Calculated properties

Task: estimate the r2SCAN+rVV10 result for NiSe [P4/nmm].
Answer: net magnetic moment μ 0.00 μB/atom

Q: What does r2SCAN give for Hf₂Ag₃B₃ [Imm2, No. 44]?
A: The D_calc is 10.84 g cm⁻³, the energy above the convex hull of competing phases is 311 meV/atom, the cohesive energy (E_coh) is 5.29 eV atom⁻¹ and the density of states at the Fermi level is 0.43 per eV per atom.